Calculated properties

Our DFT code (PBE) gives the InP-on-GaIn3As4 stack (GaIn3As4 strain −1.7%, cation-first sequence) (remark: positive if it keeps its carrier in the second material) a VBM offset of 0.411 eV and a conduction band discontinuity of 0.487 eV.

Our DFT code (r2SCAN) predicts that the InP-on-GaInAs2 stack (GaInAs2 strain +0%, cation-first sequence) (remark: positive if it keeps its carrier in the second material) has a VBM offset of 0.350 eV and a conduction band discontinuity of 0.490 eV.

Our DFT code (LDA) gives the AlGaAs2-on-GaAs stack (GaAs strain −0.5%, cation-first sequence) (remark: positive if it keeps its carrier in the second material) a VBM offset of 0.266 eV and a conduction band discontinuity of 0.377 eV.

VASP (PBE) gives In4P3As on In4As3Sb at +0.5% strain, cation first (remark: positive if it keeps its carrier in the second material) a VBM offset of 0.185 eV and a conduction band discontinuity of 0.325 eV.

VASP (PBE) gives the GaInAsSb-on-Ge7Sn stack (Ge7Sn strain +1%, cation-first sequence) (remark: positive if it keeps its carrier in the second material) a VBM offset of 0.286 eV and a conduction band discontinuity of -0.0776 eV.

Our DFT code (LDA) predicts that the Al4AsSb3-on-In2PAs stack (In2PAs strain +0.9%, cation-first sequence) (remark: positive if it keeps its carrier in the second material) has a VBM offset of -0.149 eV and a conduction band discontinuity of 0.901 eV.

HSE06 with PBE spin-orbit shift and PBE potential alignment gives the MgZn3Se4-on-Ga3InAs4 stack (Ga3InAs4 strain +0.9%, cation-first sequence) (remark: positive if it keeps its carrier in the second material) a VBM offset of 1.52 eV and a conduction band discontinuity of 0.166 eV.

VASP (PBE) gives the GaIn3As4-on-Ga3InAs2Sb2 stack (Ga3InAs2Sb2 strain +0.8%, cation-first sequence) (remark: positive if it keeps its carrier in the second material) a VBM offset of 0.354 eV and a conduction band discontinuity of -0.141 eV.

HSE06 with PBE spin-orbit shift and PBE potential alignment predicts that MgZn2CdSe4 on Ga3InAs4 at +0.826% strain, cation first (remark: positive if it keeps its carrier in the second material) has a VBM offset of 1.53 eV and a conduction band discontinuity of 0.0116 eV.

VASP (PBE) gives the GaIn3As4-on-GaInAs2 stack (GaInAs2 strain −1.2%, cation-first sequence) (remark: positive if it keeps its carrier in the second material) a VBM offset of -0.0432 eV and a conduction band discontinuity of -0.0625 eV.

Our DFT code (PBE) predicts that MgZnSeTe on Ga3InPAs3 at +2.25% strain, cation first (remark: positive if it keeps its carrier in the second material) has a VBM offset of 0.870 eV and a conduction band discontinuity of 0.259 eV.

Our DFT code (PBE) gives AlP on Si at +0% strain, cation first (remark: positive if it keeps its carrier in the second material) a VBM offset of 1.27 eV and a conduction band discontinuity of -0.317 eV.

VASP (PBE) gives the In4PAs3-on-AlIn3As4 stack (AlIn3As4 strain +0.25%, cation-first sequence) (remark: positive if it keeps its carrier in the second material) a VBM offset of -0.0986 eV and a conduction band discontinuity of -0.204 eV.

Our DFT code (r2SCAN) predicts that the AlSb-on-Ga3InSb4 stack (Ga3InSb4 strain +0%, cation-first sequence) (remark: positive if it keeps its carrier in the second material) has a VBM offset of 0.337 eV and a conduction band discontinuity of 0.881 eV.

VASP (LAK) gives CdSe on Ga3InAs4 at +1% strain, cation first (remark: positive if it keeps its carrier in the second material) a VBM offset of 1.00 eV and a conduction band discontinuity of -0.567 eV.

HSE06 with PBE spin-orbit shift and PBE potential alignment predicts that the GaInP2-on-GaAs stack (GaAs strain −0.8%, cation-first sequence) (remark: positive if it keeps its carrier in the second material) has a VBM offset of 0.372 eV and a conduction band discontinuity of 0.140 eV.

HSE06 with PBE spin-orbit shift and PBE potential alignment predicts that Mg2Cd2Se3Te grown cation layer first on In2PAs strained by −0.6%, with As–Cd pairs incorporated (remark: positive if it keeps its carrier in the second material) has a VBM offset of 1.06 eV and a conduction band discontinuity of 0.136 eV.

VASP (PBE) gives Al4AsSb3 on +1.6%-strained GaIn3As4 (anion first) (remark: positive if it keeps its carrier in the second material) a VBM offset of -0.0538 eV and a conduction band discontinuity of 1.05 eV.

HSE06 with PBE spin-orbit shift and PBE potential alignment predicts that the Al3GaP2As2-on-Ga4PAs3 stack (Ga4PAs3 strain +0%, cation-first sequence) (remark: positive if it keeps its carrier in the second material) has a VBM offset of 0.479 eV and a conduction band discontinuity of -0.279 eV.

Our DFT code (r2SCAN) gives cation-first GaInP2 on +1% strained Ge (remark: positive if it keeps its carrier in the second material) a VBM offset of 0.891 eV and a conduction band discontinuity of 0.306 eV.

VASP (LAK) gives Al3GaP4 on GaP at +1.4% strain, anion first (remark: positive if it keeps its carrier in the second material) a VBM offset of 0.490 eV and a conduction band discontinuity of -0.221 eV.

Our DFT code (PBE) gives the AlP-on-SiGe stack (SiGe strain −2%, cation-first sequence) (remark: positive if it keeps its carrier in the second material) a VBM offset of 1.56 eV and a conduction band discontinuity of -0.249 eV.

Our DFT code (r2SCAN) predicts that the CdS-on-GaAs stack (GaAs strain +0%, cation-first sequence) (remark: positive if it keeps its carrier in the second material) has a VBM offset of 1.48 eV and a conduction band discontinuity of -0.819 eV.